r2SCAN+rVV10 run on La3YP4 (lanthanum yttrium phosphide) [No. 65] finished: DOS at E_F = 0.034 per eV per atom